compound & symmetry & theory & density of states within about 0.2 eV of the Fermi energy [states/eV per atom] & ⟨vF⟩ [10⁵ m/s] & degree of spin polarisation around EF [%] & maximum local spin moment [μ_B] \\
\hline
cubic Al1 Fe1 Ni1 Ta1 & F4̄3m & revTPSS & 0.530 & 2.276 & 12.96 & 1.187 \\